Calculated properties

According to r2SCAN+rVV10, polar orthorhombic Hf<sub>0.5</sub>Zr<sub>0.5</sub>O<sub>2</sub> (space group 29) with cation-site Ba at 3.12% and compensating O vacancies on 1.56% of the O sublattice ((111)-oriented film, ε = -3% (biaxial), one Zr<sub>16</sub>Hf<sub>15</sub>BaO<sub>63</sub> special quasirandom structure, monodomain, x1 along the long cell axis, x3 along P referenced to fluorite) (remark: not checked against measurements) has a piezoelectric tensor element e33 of -2.62 C/m², a piezoelectric tensor element e31 of -1.23 C/m², a piezoelectric tensor element e32 of -2.25 C/m², a piezoelectric tensor element e15 of -0.13 C/m² and a piezoelectric tensor element e24 of 0.70 C/m².
At the r2SCAN+rVV10 level, ferroelectric Pca21-phase Hf<sub>0.5</sub>Zr<sub>0.5</sub>O<sub>2</sub> with uncompensated V_O (1.56% of O sites) (mechanically free, single Hf<sub>16</sub>Zr<sub>16</sub>O<sub>63</sub> SQS, monodomain, long axis as 1, polarization as 3, sign of P taken from the fluorite reference) (remark: not checked against measurements) shows a piezoelectric tensor element e33 of -1.69 C/m², a piezoelectric tensor element e31 of -1.51 C/m², a piezoelectric tensor element e32 of -1.63 C/m², a piezoelectric tensor element e15 of -0.22 C/m² and a piezoelectric tensor element e24 of 0.68 C/m².
At the LDA level, polar orthorhombic (Pca21) HfO2 with Al on 6.25% of the cation sites and Ta on 6.25% of the cation sites ((001) film at 0% biaxial strain, one quasi-random Hf28Al2Ta2O64 cell, single domain, axis 1 the long one and 3 along the polarization as counted from fluorite) (remark: not checked against measurements) shows a piezoelectric tensor element e33 of -1.54 C/m², a piezoelectric tensor element e31 of -1.77 C/m², a piezoelectric tensor element e32 of -1.51 C/m², a piezoelectric tensor element e15 of -0.28 C/m² and a piezoelectric tensor element e24 of 0.72 C/m².
According to GGA-PBEsol, polar orthorhombic ZrO<sub>2</sub> (space group 29) with cation-site Ca at 3.12% and compensating O vacancies on 1.56% of the O sublattice ((111)-oriented film, ε = +2% (biaxial), one Zr<sub>31</sub>CaO<sub>63</sub> special quasirandom structure, monodomain, x1 along the long cell axis, x3 along P referenced to fluorite) (remark: not checked against measurements) has a piezoelectric tensor element e33 of -1.18 C/m², a piezoelectric tensor element e31 of -1.71 C/m², a piezoelectric tensor element e32 of -1.86 C/m², a piezoelectric tensor element e15 of -0.29 C/m² and a piezoelectric tensor element e24 of 0.83 C/m².
At the r2SCAN+rVV10 level, wurtzite AlN alloyed with Zn and Ti at 8.33% and 8.33% of the cation sites, respectively ((0001) film, +3% biaxial strain, one Al<sub>40</sub>Zn<sub>4</sub>Ti<sub>4</sub>N<sub>48</sub> SQS, single-domain) (remark: not checked against measurements) shows a piezoelectric tensor element e33 of 2.54 C/m², a piezoelectric tensor element e31 of -0.40 C/m², a piezoelectric tensor element e15 of -0.08 C/m² and a substrate-clamped piezoelectric coefficient (e<sub>31</sub>,f) of -1.57 C/m².
At the r2SCAN+rVV10 level, wurtzite AlN alloyed with Mg and Si at 8.33% and 8.33% of the cation sites, respectively ((0001) film, +1% biaxial strain, one Al<sub>40</sub>Mg<sub>4</sub>Si<sub>4</sub>N<sub>48</sub> SQS, single-domain) (remark: not checked against measurements) shows a piezoelectric tensor element e33 of 1.69 C/m², a piezoelectric tensor element e31 of -0.53 C/m², a piezoelectric tensor element e15 of -0.25 C/m² and a substrate-clamped piezoelectric coefficient (e<sub>31</sub>,f) of -1.06 C/m².
At the GGA-PBEsol level, Mo-doped polar orthorhombic (Pca2_1) ZrO<sub>2</sub> with Mo on 12.5% of the cation sites and compensating vacancies on 6.25% of the cation sites (mechanically free, single Zr<sub>26</sub>Mo<sub>4</sub>O<sub>64</sub> SQS, monodomain, long axis as 1, polarization as 3, sign of P taken from the fluorite reference) (remark: not checked against measurements; functionals disagree widely) shows a piezoelectric tensor element e33 of -1.75 C/m².
At the r2SCAN+rVV10 level, wurtzite GaN alloyed with Ca and Zr at 12.5% and 12.5% of the cation sites, respectively (zero stress, single Ga<sub>36</sub>Ca<sub>6</sub>Zr<sub>6</sub>N<sub>48</sub> SQS, monodomain state) (remark: not checked against measurements) shows a piezoelectric tensor element e33 of 1.45 C/m², a piezoelectric tensor element e31 of -0.50 C/m², a piezoelectric tensor element e15 of -0.28 C/m² and a substrate-clamped piezoelectric coefficient (e<sub>31</sub>,f) of -1.17 C/m².